orthorhombic silicon carbodiimide nitride (Aea2), Cu on the C site (CuC) | HSE06 | nearest-neighbour distance dNN of Cu (neighbour: N), charge +1: 1.73 Å | Δr(Cu) from the lattice site, q = +1: 1.36 Å | nearest-neighbour distance dNN of Cu (neighbour: N), charge -1: 1.70 Å | Δr(Cu) from the lattice site, q = -1: 0.64 Å | nearest-neighbour distance dNN of Cu (neighbour: N), charge -2: 1.72 Å | Δr(Cu) from the lattice site, q = -2: 0.60 Å